Calculated properties

When Ba2Ni7F18 (P-1) is calculated with r²SCAN+U, the ratio of bulk to shear moduli (K/G) is 2.19, the compressional wave velocity is 5.13 km s⁻¹, the sound velocity vT (shear mode) is 2.73 km s⁻¹, the vm is 3.06 km s⁻¹, the Debye temperature (ΘD) is 394 K and the minimum lattice thermal conductivity κ_min is 1.1 W/mK.
We ran r²SCAN+U on Ni2Mn3W(PO4)6 (P1) and found that its ratio of bulk to shear moduli (K/G) is 2.89, its compressional wave velocity is 6.43 km s⁻¹, its sound velocity vT (shear mode) is 3.12 km s⁻¹, its vm is 3.51 km s⁻¹, its Debye temperature (ΘD) is 454 K and its minimum lattice thermal conductivity κ_min is 1.3 W/mK.
We ran DFT (r2SCAN) on CaCu6As2 (P4/mmm) (remark: metallic, and in good metals electrons carry most of the heat) and found that its ratio of bulk to shear moduli (K/G) is 3.54, its compressional wave velocity is 4.06 km s⁻¹, its sound velocity vT (shear mode) is 1.84 km s⁻¹, its vm is 2.07 km s⁻¹, its Debye temperature (ΘD) is 249 K and its minimum lattice thermal conductivity κ_min is 0.70 W/mK.
We ran DFT (r2SCAN) on Ba4GaSi3 (Pmm2) (remark: metallic, and in good metals electrons carry most of the heat) and found that its ratio of bulk to shear moduli (K/G) is 1.59, its compressional wave velocity is 3.59 km s⁻¹, its sound velocity vT (shear mode) is 2.10 km s⁻¹, its vm is 2.33 km s⁻¹, its Debye temperature (ΘD) is 217 K and its minimum lattice thermal conductivity κ_min is 0.42 W/mK.
We ran r²SCAN+U+rVV10 on MoF5 (Pbcm) and found that its ratio of bulk to shear moduli (K/G) is 1.62, its compressional wave velocity is 2.78 km s⁻¹, its sound velocity vT (shear mode) is 1.62 km s⁻¹, its vm is 1.80 km s⁻¹, its Debye temperature (ΘD) is 219 K and its minimum lattice thermal conductivity κ_min is 0.56 W/mK.
When ScNbAs (P4/nmm) is calculated with DFT (r2SCAN) (remark: metallic, and in good metals electrons carry most of the heat), the ratio of bulk to shear moduli (K/G) is 2.56, the compressional wave velocity is 5.60 km s⁻¹, the sound velocity vT (shear mode) is 2.84 km s⁻¹, the vm is 3.18 km s⁻¹, the Debye temperature (ΘD) is 359 K and the minimum lattice thermal conductivity κ_min is 0.90 W/mK.
When ZrW5Mo6 (Immm) is calculated with DFT (r2SCAN) (remark: metallic, and in good metals electrons carry most of the heat), the ratio of bulk to shear moduli (K/G) is 2.11, the compressional wave velocity is 5.68 km s⁻¹, the sound velocity vT (shear mode) is 3.06 km s⁻¹, the vm is 3.41 km s⁻¹, the Debye temperature (ΘD) is 402 K and the minimum lattice thermal conductivity κ_min is 1.0 W/mK.
When Hf3TiSb2P2 (P3m1) is calculated with DFT (r2SCAN) (remark: metallic, and in good metals electrons carry most of the heat), the ratio of bulk to shear moduli (K/G) is 1.68, the compressional wave velocity is 4.93 km s⁻¹, the sound velocity vT (shear mode) is 2.84 km s⁻¹, the vm is 3.16 km s⁻¹, the Debye temperature (ΘD) is 347 K and the minimum lattice thermal conductivity κ_min is 0.80 W/mK.
When Ca3Pt2Zn4 (C2/m) is calculated with DFT (r2SCAN) (remark: metallic, and in good metals electrons carry most of the heat), the ratio of bulk to shear moduli (K/G) is 2.85, the compressional wave velocity is 3.35 km s⁻¹, the sound velocity vT (shear mode) is 1.63 km s⁻¹, the vm is 1.84 km s⁻¹, the Debye temperature (ΘD) is 199 K and the minimum lattice thermal conductivity κ_min is 0.49 W/mK.
We ran DFT (r2SCAN) on D024 ZrPt3 (P63/mmc) (remark: metallic, and in good metals electrons carry most of the heat) and found that its ratio of bulk to shear moduli (K/G) is 2.23, its compressional wave velocity is 4.73 km s⁻¹, its sound velocity vT (shear mode) is 2.51 km s⁻¹, its vm is 2.80 km s⁻¹, its Debye temperature (ΘD) is 329 K and its minimum lattice thermal conductivity κ_min is 0.84 W/mK.
We ran DFT (r2SCAN) on Ta6Nb5 (C2/m) (remark: metallic, and in good metals electrons carry most of the heat) and found that its ratio of bulk to shear moduli (K/G) is 3.77, its compressional wave velocity is 4.45 km s⁻¹, its sound velocity vT (shear mode) is 1.97 km s⁻¹, its vm is 2.22 km s⁻¹, its Debye temperature (ΘD) is 252 K and its minimum lattice thermal conductivity κ_min is 0.68 W/mK.
We ran r²SCAN+rVV10 on Ga2AlTe3 (C2/m) and found that its ratio of bulk to shear moduli (K/G) is 1.60, its compressional wave velocity is 2.93 km s⁻¹, its sound velocity vT (shear mode) is 1.71 km s⁻¹, its vm is 1.90 km s⁻¹, its Debye temperature (ΘD) is 180 K and its minimum lattice thermal conductivity κ_min is 0.36 W/mK.